{"compound": "monoclinic Co19Si8B4", "space_group": "C2", "method": "DFT-r2SCAN", "shear modulus [GPa]": 106, "Young's modulus [GPa]": 277}
{"compound": "TaPt", "space_group": "Pmma", "method": "DFT-PBEsol", "shear modulus [GPa]": 119, "Young's modulus [GPa]": 312}